DFT results

| Crystal | Space group | System | Theory | Remark | Result |
|---|---|---|---|---|---|
| Y2Pd2In | P4/mbm, #127 | substitutional nickel on the palladium site (NiPd), 1/12 substitution | r2SCAN meta-GGA | - | cell parameter a 7.716 Å; unit cell dimension c 3.662 Å; average nearest-neighbor distance at the 9-coordinate dopant site 2.888 Å; change in average atomic volume -0.799 % |
| Pb7Se6Te | C2/m, #12 | - | PET-OMAD-S (machine-learned potential) | - | formation energy -0.50 eV per atom |
| NaMnCl3 | R-3 | (10-11) surface, 16.2 Å film | HSE06 hybrid DFT | - | average nearest-neighbor distance 2.531 Å; film thickness measured between the outermost atomic centers 15.97 Å; min. internuclear distance 2.351 Å |
| Ag6Al | C2/m, #12 | (001) face, d_slab = 12.6 Å | r2SCAN meta-GGA | - | density of states N(E) averaged over approximately EF ± 0.2 eV 0.263 states/eV per atom |
| Mg3Pd4In2 | P-3m1, #164 | neutral indium vacancy (VIn), 36 atoms per supercell | OFR2 | - | density of states N(E) averaged over approximately EF ± 0.4 eV 0.366 states/eV per atom |
| Na2ThF6 | P-31m | (11-20) surface, 11.3 Å film | PET-MAD-S 1.6 (machine-learned potential) | - | surface formation energy 0.48 J/m^2 |
| PtAu2Cu4 | I4/mmm | neutral Cu interstitial, 28-atom cell, from the pure elements | GGA-PBEsol | - | defect formation energy -0.58 eV |
| EuHfS3 | Pnma, #62 | (001) face, d_slab = 12.9 Å | r2SCAN meta-GGA | - | total magnetic moment per atom 1.40 μB/atom |
| ZrTaAu8 | Cmmm, #65 | - | EAM (force field) | doubtful: it relaxed to a cell whose proportions differ from the given one's by over 8% | highest zone-center phonon frequency of the computed cell 167.5 cm-1 |
| Cs3RbS2 | P-4m2, #115 | neutral cesium vacancy (VCs) (site 3 of 3), 24 atoms per supercell | DD-PBE0 | - | computed largest eigenvalue gap in the neighborhood of the Fermi level 2.922 eV; computed energy separation between the highest filled and lowest empty states 0.671 eV; net spin magnetic moment per cell 1 μB; highest spin magnetic moment among all atomic sites 0.216 μB |
| TaV2Ru | F-43m, #216 | - | DFT-LDA | - | density of states N(E) averaged over approximately EF ± 0.2 eV 0.644 states/eV per atom; average vF 4.394 10⁵ m/s |
| Y3Bi2S | P-3m1, #164 | - | HSEsol | - | computed bandgap energy 0.00 eV |